Computed values

Ni4InSn2Sb (I4/mmm) | DFT (r2SCAN) | formation energy: 0.16 eV per atom
Zr3IrPdIn3 (P-6) | DFT-PBEsol | formation energy: -0.63 eV per atom